Calculations on CaAgAsO4 [I-4] with vdW-DF-cx (remark: doubtful: it relaxed to a cell whose proportions differ from the given one's by over 8%) yield a direction-averaged hole mass mh (harmonic mean) of 4.410 mₑ.
Calculations on Fe6ZnGe [P4/mmm, no. 123] ((001) in-plane biaxial strain of -1.6%) with PBEsol+SOC yield a magnetization M of 1.75 μB per atom.